First-principles data

## Cs2SnP2 (space group Ibam)
GGA-PBE results
D_calc: 3.84 g/cc
energy relative to competing phases: 33 meV atom⁻¹
cohesive energy per atom: 2.71 eV/atom

## NaLa2CuTe6 (space group P4/nmm)
r²SCAN results
D_calc: 6.31 g/cc
energy relative to competing phases: 17 meV atom⁻¹
cohesive energy per atom: 3.81 eV/atom
density of states at the Fermi level: 0.30 per eV per atom

## Ca2Pt9B6 (space group R-3m)
r²SCAN results
D_calc: 12.37 g/cc
cohesive energy per atom: 5.91 eV/atom
density of states at the Fermi level: 0.22 per eV per atom

## MnTaO3F (space group Pc)
r2SCAN+U results
D_calc: 6.95 g/cc
energy relative to competing phases: 24 meV atom⁻¹

## Ba3SrB8O16 (space group Pnc2)
r2SCAN+rVV10 results
D_calc: 3.73 g/cc
energy relative to competing phases: 24 meV atom⁻¹
cohesive energy per atom: 6.66 eV/atom

## Fe2MnGa (space group P4/mmm)
r²SCAN results
D_calc: 7.78 g/cc
energy relative to competing phases: 24 meV atom⁻¹
cohesive energy per atom: 3.96 eV/atom
density of states at the Fermi level: 0.57 per eV per atom

## ordered Cs0.5Rb0.5H (space group R-3m)
r2SCAN+rVV10 results
D_calc: 3.20 g/cc
energy relative to competing phases: 7 meV atom⁻¹
cohesive energy per atom: 1.85 eV/atom

## LiAgVO4 (space group Imma)
r²SCAN results
D_calc: 4.39 g/cc
cohesive energy per atom: 4.72 eV/atom

## La2CoGeSb (space group P4/nmm)
r²SCAN results
D_calc: 6.40 g/cc
energy relative to competing phases: 87 meV atom⁻¹
cohesive energy per atom: 4.71 eV/atom
density of states at the Fermi level: 0.34 per eV per atom

## Ba4CdS5 (space group R-3m)
r2SCAN+rVV10 results
D_calc: 4.61 g/cc
energy relative to competing phases: 80 meV atom⁻¹
cohesive energy per atom: 4.62 eV/atom

## LiPaN2 (space group Fm-3m)
r²SCAN results
D_calc: 10.28 g/cc
energy relative to competing phases: 262 meV atom⁻¹
cohesive energy per atom: 5.73 eV/atom

## copper ferrite (space group R3m)
r²SCAN results
D_calc: 5.43 g/cc
energy relative to competing phases: 77 meV atom⁻¹
cohesive energy per atom: 4.86 eV/atom
density of states at the Fermi level: 0.08 per eV per atom
experiment: CuFe2O4 (phase not stated): density 5.42 g/cm³ (X-ray density)

## Li8Cu2O5 (space group I4/m)
r²SCAN results
D_calc: 3.26 g/cc
energy relative to competing phases: 24 meV atom⁻¹
cohesive energy per atom: 3.99 eV/atom

## Ni2SiP2 (space group P42/nmc)
GGA-PBE results
D_calc: 4.65 g/cc
energy relative to competing phases: 175 meV atom⁻¹
cohesive energy per atom: 4.48 eV/atom
density of states at the Fermi level: 0.47 per eV per atom

## cubic K2LiAlF6 (space group Fm-3m)
r2SCAN+rVV10 results
D_calc: 3.21 g/cc
energy relative to competing phases: -40 meV atom⁻¹
cohesive energy per atom: 4.79 eV/atom
experiment: K2LiAlF6 (high-temperature form, P3m1): density 2.996 g/cm³ (single crystal, directly measured density)

## AgHgVO4 (space group Imma)
r2SCAN+U results
D_calc: 6.96 g/cc
energy relative to competing phases: 30 meV atom⁻¹